[r2SCAN+rVV10] Rb8As2Te (space group Immm): splitting of the top two valence bands = 0.00 eV
[r2SCAN] BiZn2SbO6 (space group R3): splitting of the top two valence bands = 0.60 eV
[r2SCAN+rVV10] C13H10N4 (space group Cc): splitting of the top two valence bands = 0.00 eV
[r2SCAN+rVV10] C4H18CaCl2O8 (space group C2/c): splitting of the top two valence bands = 0.00 eV